{"compound": "Zr₂VCo₃", "space_group": "P6₃/mmc", "method": "r2SCAN meta-GGA", "E_f [eV per atom]": -0.2}
{"compound": "Hf₃N₄", "space_group": "C2/m", "method": "r2SCAN meta-GGA", "E_f [eV per atom]": -1.9}
{"compound": "Bi₃SbO₆", "space_group": "Pc", "method": "SevenNet-0 (machine-learned potential)", "E_f [eV per atom]": -1.3}
{"compound": "Cs2PtI2Br2", "space_group": "Pmm2", "method": "WC", "remark": "doubtful: it includes the strain energy of another functional's geometry", "E_f [eV per atom]": -1.2}
{"compound": "SnGe₅Se₃S₃", "space_group": "Cm", "method": "PET-OMat-S (machine-learned potential)", "E_f [eV per atom]": -0.2}
{"compound": "MnFe₆Ge₆", "space_group": "P6/mmm", "method": "r2SCAN meta-GGA", "remark": "doubtful", "E_f [eV per atom]": 0.0}
{"compound": "MgZn₄S₄Te", "space_group": "R3m", "method": "OFR2", "remark": "doubtful: it includes the strain energy of another functional's geometry", "E_f [eV per atom]": -0.9}
{"compound": "Zr₄WGe₃", "space_group": "I4/mcm", "method": "HSE06 hybrid DFT", "E_f [eV per atom]": -0.8}
{"compound": "Ti₂TaMo₃", "space_group": "P4mm", "method": "DFT (PBEsol)", "E_f [eV per atom]": -0.1}
{"compound": "Hf₂NbVN₄", "space_group": "Cm", "method": "DFT (PBEsol)", "E_f [eV per atom]": -1.5}
{"compound": "NaAgCdSe₂", "space_group": "P3m1", "method": "PET-MAD-S 1.6 (machine-learned potential)", "E_f [eV per atom]": -0.7}
{"compound": "Cs₃KHf₄Te₈", "space_group": "R3m", "method": "PET-OMat-S (machine-learned potential)", "E_f [eV per atom]": -0.9}
{"compound": "CsKSiF₂Br₂Cl₂", "space_group": "F222", "method": "MS2", "remark": "doubtful: it includes the strain energy of another functional's geometry", "E_f [eV per atom]": -2.0}
{"compound": "Fr₂TeCl₆", "space_group": "Fm3̄m", "method": "r2SCAN meta-GGA", "E_f [eV per atom]": -1.5}
{"compound": "Mo₃Al₈", "space_group": "C2/m", "method": "HSE06 hybrid DFT", "remark": "doubtful: it includes the strain energy of another functional's geometry", "E_f [eV per atom]": -0.4}
{"compound": "In₂Ga₂Al₂AsSb₅", "space_group": "P1", "method": "HSE06 hybrid DFT", "E_f [eV per atom]": -0.3}